Calculations on Sn on the Ti site (Sn_{Ti}) in monoclinic Ti2VO5 (space group C2/c, No. 15) (1 of 8 replaced) with r2SCAN yield an energy of substitution of 4.99 eV. With r2SCAN, we obtain for N on the O site (NO) in hexagonal lanthanum yttriate (space group P-6m2, No. 187) (1 of 18 replaced) an energy of substitution of 5.37 eV.